Calculated properties

[GGA-PBEsol] ZnGeN2 in P3m1, No. 156, (11-20) face, film 4.8 angstroms in thickness: EA = 5.08 eV
[PET-OMAD-S (machine-learned potential)] L10 PdHg, substitutional Ga on the Hg site, substitution level 1/16: substitutional energy = -0.57 eV
[GGA-PBE] β-MoSi2 in P6222, No. 180, substitutional vanadium on the Mo site, 16.7% V doping (remark: doubtful): net μ_spin per cell = 0.360 μB, max. atomic spin moment ms = 0.172 μB
[WC] MgCd2S3 in Pmn21, No. 31, (100) face, film 6.1 angstroms in thickness: EA = 3.64 eV
[vdW-DF-C09] BaTaAu4Al4 in P4mm, No. 99, neutral Au-on-Al antisite (site 2 of 3), 30-atom host supercell: density of states within about 0.4 eV of the Fermi energy = 0.496 states/eV per atom
[PET-OMat-S (machine-learned potential)] TiMoAl4 in P2/m, No. 10: atomic volume = 15.5 Å³/atom
[LDA] Cd5S3Se2 in R3m, (11-20) surface, 8.4 Å film: EA = 4.63 eV
[LDA] PbZnSeTe in R3m, No. 160, neutral Te-on-Pb antisite, relative to the pure elements, supercell of 28 atoms (remark: doubtful: it includes the strain energy of another functional's geometry): formation enthalpy = 1.31 eV
[LDA] Ti7CN6 in R-3m, No. 166, substitutional O on the N site (site 2 of 3), 16.7% O doping: density of states within about 0.4 eV of the Fermi energy = 0.410 states/eV per atom
[GGA-PBE] TaNb3O8 in Cmmm, (010) surface, 10.5 Å film: density of states within about 0.2 eV of the Fermi energy = 0.453 states/eV per atom
[GGA-PBEsol] MoSiC2 in P3m1, P substituting for C (site 4 of 6), 1 in 24: density of states within about 0.4 eV of the Fermi energy = 0.457 states/eV per atom
[GGA-PBEsol] Ni, (110) film, about 9 Å thick, with Pt for the outermost Ni: density of states within about 0.2 eV of the Fermi energy = 1.766 states/eV per atom, spin polarisation of the electronic states near the Fermi level = -59.89 %, max. atomic spin moment ms = 0.765 μB